Relaxed structures from a DFT study of the aqueous cleavage of the Zr-O bond of Zr(OH)3-OZr(OH)3 (a cluster model of ZrO2) by HF2⁻; 6 further explicit waters

They can include metastable forms and fragments. Learned potentials proposed many of the starting structures.

The reactants' complex (2 F, 19 H, 13 O and 2 Zr atoms, charge -1, singlet), relaxed in B3LYP-D4 in a continuum of water:
36
pbc="F F F"
O 2.273 -0.642 3.16
Zr 1.061 -0.004 1.704
O 0.63 1.819 2.393
O -0.462 -1.232 2.894
O -0.698 0.197 0.478
Zr -1.286 1.683 -0.991
O -0.793 3.121 0.36
O -3.23 1.368 -0.575
O -1.564 2.728 -2.67
F 1.078 -0.198 -3.377
F -1.254 -2.209 -0.573
O 2.753 -1.28 -1.629
O -2.475 -2.466 1.703
O 2.474 0.63 0.328
O -1.23 -0.226 -2.301
O 0.934 1.665 -1.613
O 1.146 -1.968 0.445
H 2.261 -1.282 3.883
H 0.111 2.392 1.779
H -0.122 -1.834 3.573
H -0.342 3.943 0.12
H -3.584 0.839 0.153
H -1.135 2.905 -3.516
H 2.861 -0.513 -1.02
H 2.138 -0.938 -2.33
H -1.257 -1.682 2.473
H -1.288 -1.054 -1.753
H -3.281 -1.927 1.684
H 3.158 1.26 0.599
H 1.549 1.354 -0.893
H -1.037 -0.681 0.196
H -0.359 -0.298 -2.803
H -2.111 -2.43 0.776
H 1.082 1.021 -2.366
H 1.742 -1.866 -0.345
H 0.257 -2.197 0.055

The products' complex (2 F, 19 H, 13 O and 2 Zr atoms, charge -1, singlet), relaxed in B3LYP-D4 in a continuum of water:
36
pbc="F F F"
O -2.402 3.233 1.557
Zr -1.618 2.081 0.091
O -2.893 0.458 0.548
O -2.681 2.959 -1.406
O -0.237 0.949 1.541
Zr 2.636 -1.411 -0.897
O 4.199 -2.199 -1.839
O 1.764 0.311 -1.587
O 2.041 -2.46 0.743
F 3.741 -0.188 0.321
F 1.179 -2.369 -1.943
O -1.513 -1.937 -2.056
O 2.32 1.868 1.311
O -0.262 -1.675 1.976
O 0.119 3.112 -0.202
O -0.844 0.608 -1.449
O -2.521 -2.117 0.472
H -3.183 3.07 2.103
H -3.677 0.684 1.07
H -2.604 2.708 -2.337
H 4.669 -1.822 -2.597
H 2.109 1.162 -1.277
H -0.267 -0.038 1.703
H 0.539 -2.007 1.499
H -1.896 -2.171 -1.177
H -1.041 -1.985 1.46
H 0.981 2.865 0.174
H 2.914 1.149 0.998
H 0.715 1.214 1.536
H 2.659 -2.572 1.481
H -2.744 -1.129 0.519
H -3.312 -2.596 0.761
H 0.154 0.504 -1.514
H 2.741 2.237 2.101
H -0.571 -2.208 -2.014
H -1.214 -0.287 -1.672

An intermediate (2 F, 19 H, 13 O and 2 Zr atoms, charge -1, singlet), relaxed in B3LYP-D4 in a continuum of water:
36
pbc="F F F"
O -1.82 0.184 2.102
Zr -1.541 1.221 0.018
O -0.371 2.613 0.974
O -3.341 2.084 0.482
O -0.21 -0.246 -0.188
Zr 0.358 -2.086 -0.687
O 0.549 -2.664 1.301
O -1.604 -2.613 -1.051
O 2.613 -1.526 -0.446
F 0.836 -1.5 -2.614
F 1.024 -3.967 -1.229
O 1.973 1.524 1.76
O 0.57 -0.573 2.972
O 2.921 1.077 -0.89
O -1.286 1.951 -1.884
O -2.972 -0.433 -0.76
O 1.12 1.185 -2.886
H -0.941 -0.096 2.505
H -0.731 3.331 1.513
H -4.211 1.74 0.722
H 1.045 -3.451 1.564
H -1.912 -3.427 -1.472
H 2.268 1.22 -1.633
H 1.144 0.104 2.541
H -3.838 -0.56 -0.348
H 0.249 1.528 -2.555
H -1.729 2.739 -2.229
H 1.126 1.986 1.522
H 1.002 0.209 -2.889
H 2.811 -0.56 -0.616
H 2.378 1.343 0.887
H -2.286 0.695 2.781
H 0.631 -1.378 2.386
H 2.953 -1.713 0.443
H 3.774 1.405 -1.212
H -2.55 -1.344 -0.886

An intermediate (2 F, 19 H, 13 O and 2 Zr atoms, charge -1, singlet), relaxed in B3LYP-D4 in a continuum of water:
36
pbc="F F F"
O 3.077 -0.401 2.782
Zr 1.799 0.045 1.309
O 1.386 1.972 1.555
O 0.083 -0.319 2.808
O 0.236 -0.176 -0.168
Zr -0.586 1.174 -1.64
O -0.844 2.413 0.031
O -2.524 0.537 -1.649
O -0.737 2.698 -2.946
F -0.169 -0.269 -3.055
F -0.775 -2.62 0.242
O -2.06 0.955 2.012
O -3.011 -1.138 0.473
O 3.165 0.294 -0.214
O -0.696 -2.886 -2.419
O 1.671 1.621 -1.901
O 1.569 -2.25 1.106
H 3.28 -1.15 3.356
H 0.592 2.294 1.059
H -0.167 -1.242 2.97
H -1.16 3.319 -0.096
H -2.913 0.117 -2.43
H -0.103 3.339 -3.294
H -1.669 1.535 1.308
H -2.48 0.212 1.511
H -0.767 0.168 2.555
H -0.504 -1.964 -2.69
H -2.894 -0.574 -0.331
H 3.687 -0.43 -0.588
H 2.326 1.127 -1.312
H -0.255 -1.03 -0.111
H -0.735 -2.839 -1.434
H -2.235 -1.748 0.446
H 1.951 2.548 -1.924
H 0.646 -2.54 0.809
H 1.814 -2.793 1.871

An intermediate (2 F, 19 H, 13 O and 2 Zr atoms, charge -1, singlet), relaxed in B3LYP-D4 in a continuum of water:
36
pbc="F F F"
O -1.542 -1.038 2.087
Zr -1.541 0.849 0.782
O 0.369 1.293 2.015
O -2.547 1.671 2.307
O 0.039 -0.196 -0.232
Zr 1.408 -1.886 0.065
O -0.018 -2.908 1.207
O 2.839 -3.302 0.262
O 1.909 -0.733 1.737
F 2.643 -0.845 -1.229
F 0.456 -2.635 -1.609
O -1.764 -1.216 -2.568
O 1.518 3.12 0.008
O 2.053 1.587 -2.263
O -1.273 2.466 -0.408
O -2.98 -0.019 -0.347
O -0.665 1.371 -2.923
H -1.371 -0.915 3.033
H 0.281 1.591 2.932
H -2.576 1.572 3.267
H -0.549 -3.618 0.819
H 3.737 -3.351 -0.091
H 1.131 1.485 -2.594
H 1.294 2.496 0.724
H -2.226 -0.881 -1.763
H -1.003 1.795 -2.099
H -0.415 2.932 -0.357
H -1.001 -1.729 -2.226
H 0.077 0.139 -1.142
H 2.458 -1.063 2.462
H -1.063 0.471 -2.924
H -0.961 -1.822 1.781
H 1.752 2.552 -0.766
H 1.029 0.507 2.001
H 2.294 0.697 -1.922
H -3.792 -0.435 -0.025

An intermediate (2 F, 19 H, 13 O and 2 Zr atoms, charge -1, singlet), relaxed in B3LYP-D4 in a continuum of water:
36
pbc="F F F"
O -2.066 0.265 1.312
Zr -1.088 1.492 -0.432
O 0.168 2.277 1.336
O -2.508 2.828 0.186
O 0.256 -0.018 -0.41
Zr 0.367 -2.006 -0.166
O -0.39 -1.668 1.789
O -1.845 -2.029 -0.906
O 2.322 -2.245 0.37
F 0.75 -2.358 -2.159
F -0.114 -3.987 0.073
O 2.684 1.141 -0.915
O 1.141 0.357 2.834
O 3.505 -0.077 1.466
O -0.17 2.74 -1.725
O -2.285 0.409 -1.751
O -0.65 -0.612 -3.798
H -1.484 -0.507 1.605
H 0.545 1.564 1.948
H -3.072 2.896 0.966
H -0.656 -2.405 2.356
H -2.076 -2.702 -1.563
H 3.358 0.527 0.704
H 2.48 2.082 -1.016
H -3.188 0.685 -1.965
H -0.125 -1.243 -3.264
H -0.394 3.668 -1.873
H 1.799 0.713 -0.774
H -1.256 -0.202 -3.142
H 3.165 -0.939 1.109
H -0.256 2.938 1.905
H -2.293 0.766 2.108
H 0.602 -0.418 2.533
H 2.871 -3.004 0.129
H 2.028 0.214 2.419
H -2.126 -1.14 -1.287

An intermediate (2 F, 19 H, 13 O and 2 Zr atoms, charge -1, singlet), relaxed in B3LYP-D4 in a continuum of water:
36
pbc="F F F"
O -1.161 -1.186 1.704
Zr -1.76 0.806 0.629
O -0.329 1.727 1.876
O -3.269 0.757 1.964
O 0.01 0.305 -0.566
Zr 1.074 -1.408 -1.263
O 1.17 -1.953 0.754
O 2.886 -0.529 -1.391
O -1.026 -2.349 -1.311
F 1.617 -3.259 -1.825
F 0.61 -0.922 -3.198
O -1.96 0.161 -3.423
O 3.631 1.157 0.662
O 1.82 0.125 2.489
O -2.27 2.51 -0.312
O -2.689 -0.462 -0.799
O 1.387 2.689 -0.048
H -1.115 -1.126 2.67
H -0.635 2.265 2.621
H -3.477 0.09 2.632
H 1.444 -2.841 1.024
H 3.444 0.535 -0.083
H 1.638 -0.663 1.927
H 3.333 -0.266 -2.208
H 2.253 2.279 0.181
H -2.285 -0.01 -2.509
H -1.897 3.389 -0.165
H -1.054 -0.204 -3.415
H 0.578 1.113 -0.579
H -1.274 -2.801 -2.131
H 3.073 0.803 1.396
H -0.273 -1.55 1.403
H 0.824 2.521 0.745
H -1.76 -1.663 -1.122
H 1.044 0.718 2.318
H -3.599 -0.756 -0.645

An intermediate (2 F, 19 H, 13 O and 2 Zr atoms, charge -1, singlet), relaxed in B3LYP-D4 in a continuum of water:
36
pbc="F F F"
O -1.89 -0.801 1.688
Zr -1.109 1.037 0.543
O 0.249 1.455 2.054
O -2.771 1.89 1.325
O 0.066 -0.33 -0.34
Zr 1.272 -1.77 -0.802
O 0.164 -2.406 -2.42
O 1.052 -3.328 0.418
O 2.733 -0.918 0.773
F 2.901 -1.501 -1.955
F -0.424 -2.645 2.506
O -1.353 -0.354 -3.329
O 2.652 1.806 0.789
O 1.397 -0.84 3.087
O -0.551 2.581 -0.688
O -2.586 0.295 -1.089
O 0.377 1.806 -3.097
H -1.301 -1.572 2.015
H 0.048 2.121 2.727
H -3.689 1.665 1.521
H 0.485 -3.04 -3.078
H 0.495 -3.166 1.225
H 0.954 -0.004 2.804
H 2.441 2.2 -0.071
H -2.167 0.034 -1.968
H 0.07 2.119 -2.202
H -1.014 3.43 -0.717
H -0.809 -1.141 -3.056
H 1.275 1.473 -2.95
H 2.312 -0.985 1.68
H -0.709 0.395 -3.337
H -2.557 -0.644 2.372
H 1.781 1.763 1.264
H 2.844 0.063 0.66
H 0.712 -1.545 2.941
H -3.348 0.858 -1.295

An intermediate (2 F, 19 H, 13 O and 2 Zr atoms, charge -1, singlet), relaxed in B3LYP-D4 in a continuum of water:
36
pbc="F F F"
O -2.296 -0.097 1.593
Zr -0.993 1.536 0.572
O 0.034 1.823 2.331
O -2.628 2.676 1.052
O 0.046 -0.047 -0.05
Zr 1.268 -1.405 -0.828
O 2.484 -0.122 -1.851
O 2.482 -3.051 -0.985
O 2.418 -1.09 1.118
F 0.118 -1.894 -2.435
F -1.064 -2.086 2.538
O -1.006 0.377 -3.457
O -0.032 -2.873 0.39
O 0.975 -0.545 3.213
O -0.016 2.944 -0.558
O -2.338 1.005 -1.258
O 1.105 2.008 -2.856
H -1.836 -0.905 1.993
H -0.262 2.453 3.004
H -3.583 2.533 1.061
H 3.29 -0.401 -2.308
H 2.775 -3.745 -0.382
H 0.633 0.357 2.966
H -0.458 -2.584 1.266
H -1.873 0.765 -2.118
H 0.718 2.407 -2.034
H -0.279 3.876 -0.572
H -0.643 -0.497 -3.197
H 1.679 1.274 -2.521
H 3.078 -1.759 1.356
H -0.239 0.997 -3.332
H -2.944 0.211 2.243
H 0.311 -3.769 0.522
H 1.892 -0.877 1.961
H 0.206 -1.148 3.047
H -3.022 1.653 -1.485

An intermediate (2 F, 19 H, 13 O and 2 Zr atoms, charge -1, singlet), relaxed in B3LYP-D4 in a continuum of water:
36
pbc="F F F"
O 1.448 -1.265 0.276
Zr -0.726 -1.912 0.615
O -0.711 -2.919 -1.184
O 0.137 -3.383 1.692
O -1.088 -0.138 -0.556
Zr -0.293 0.942 -2.279
O -0.949 2.761 -1.639
O 0.743 1.454 -3.925
O 1.469 0.924 -1.11
F -2.059 0.611 -3.218
F -1.121 1.863 2.331
O 1.331 2.177 1.354
O 2.203 -0.045 2.631
O -2.628 -2.15 1.174
O -2.776 1.901 0.331
O 0.182 -1.225 -2.934
O -0.491 -0.558 2.429
H 1.519 -0.428 -0.291
H -0.342 -3.81 -1.256
H 1.067 -3.623 1.797
H -0.37 3.381 -1.172
H 1.421 1.034 -4.469
H 2.312 1.139 -1.536
H -1.807 0.425 -0.181
H 2.872 0.074 3.322
H 0.393 2.116 1.668
H -0.135 -1.95 -2.3
H 1.337 1.773 0.451
H 1.918 -1.037 1.106
H -3.172 -1.793 1.887
H -2.254 2.357 -0.366
H -2.19 1.947 1.135
H 1.109 -1.421 -3.14
H 2.015 0.854 2.246
H -0.808 0.411 2.386
H 0.445 -0.489 2.724

The products' complex (2 F, 19 H, 13 O and 2 Zr atoms, charge -1, singlet), relaxed in B3LYP-D4 in a continuum of water:
36
pbc="F F F"
O -2.06 2.208 1.792
Zr -1.412 1.89 -0.187
O -1.702 -0.296 0.433
O -3.198 1.725 -1.132
O 0.61 1.656 0.888
Zr 2.043 -1.906 -0.416
O -0.016 -2.011 -0.526
O 1.731 -2.121 -2.723
O 2.144 -1.726 1.617
F 3.972 -1.92 -1.044
F 2.221 -3.928 -0.325
O -1.937 -0.04 3.147
O 2.121 0.175 -0.671
O 0.845 0.159 3.114
O -1.13 3.861 -0.531
O -0.258 1.175 -1.739
O -0.483 -0.839 -3.471
H -2.071 0.881 2.764
H -1.819 -0.453 1.397
H -3.682 0.897 -1.253
H -1.025 -0.967 0.093
H 0.93 -1.638 -3.088
H 0.633 1.203 1.774
H 1.27 -0.578 2.606
H -2.707 -0.233 3.701
H -1.664 2.932 2.298
H -1.375 4.603 0.037
H 2.935 0.612 -0.956
H 1.268 1.137 0.336
H 2.25 -2.511 2.174
H 2.482 -1.883 -3.287
H -0.485 -0.043 -2.863
H 0.647 0.859 -1.525
H -0.49 -2.302 -1.318
H -0.09 -0.099 3.254
H -0.499 -0.479 -4.37

The reactants' complex (2 F, 19 H, 13 O and 2 Zr atoms, charge -1, singlet), relaxed in B3LYP-D4 in a continuum of water:
36
pbc="F F F"
O 2.405 -0.348 3.316
Zr 1.513 -0.443 1.513
O 3.157 -0.308 0.313
O 1.431 1.854 1.71
O 0.152 -0.038 -0.125
Zr -0.789 1.55 -1.252
O -0.316 2.954 0.162
O 0.826 1.694 -2.42
O -2.141 2.609 -2.278
F -2.436 -1.222 1.419
F 0.087 -2.072 -1.905
O 2.404 -0.69 -2.337
O -1.184 -3.224 0.157
O 1.224 -2.405 1.369
O -1.435 -0.218 -2.619
O -2.57 0.797 -0.045
O -0.48 -0.206 2.639
H 2.456 0.346 3.986
H 3.867 0.341 0.418
H 0.773 2.355 1.124
H -0.988 3.44 0.662
H 1.456 0.942 -2.475
H 0.151 -0.861 -0.67
H 2.723 -0.562 -1.412
H 1.607 -1.26 -2.236
H 2.272 2.334 1.674
H -0.88 -1.045 -2.423
H -1.684 -2.483 0.581
H 0.413 -2.827 1.008
H -3.473 0.921 -0.37
H -3.053 2.539 -2.588
H -2.364 -0.483 -2.539
H -0.789 -2.838 -0.66
H -2.553 -0.045 0.53
H -0.492 -0.46 3.573
H -1.288 -0.636 2.198

The reactants' complex (2 F, 19 H, 13 O and 2 Zr atoms, charge -1, singlet), relaxed in B3LYP-D4 in a continuum of water:
36
pbc="F F F"
O 2.964 -1.718 2.135
Zr 1.519 -0.55 1.366
O 2.533 1.083 0.623
O 0.948 0.324 3.061
O -0.259 -0.098 0.297
Zr -1.067 1.436 -1.03
O -2.86 0.746 -0.438
O -1.624 2.573 -2.6
O -1.036 2.259 2.896
F 1.623 -0.51 -2.901
F -2.118 -1.839 0.855
O -0.77 2.951 0.297
O -1.984 -2.54 -1.639
O 2.079 -1.556 -0.645
O -0.913 -0.26 -2.571
O 1.142 1.634 -1.551
O 0.207 -2.451 1.702
H 3.151 -2.665 2.083
H 2.647 1.864 1.183
H 1.908 -1.16 -1.562
H -2.95 -0.08 0.069
H -0.938 2.563 1.954
H 0.254 1.024 3.083
H -0.137 3.673 0.174
H 0.04 -0.463 -2.8
H -1.741 2.364 -3.536
H -1.317 -1.116 -2.256
H -2.098 -2.327 -0.67
H 2.943 -1.993 -0.685
H 1.716 1.522 -0.733
H -1.001 -0.724 0.501
H -0.913 3.054 3.435
H -2.88 -2.685 -1.978
H 1.438 0.895 -2.156
H 0.259 -2.884 2.567
H -0.766 -2.346 1.469
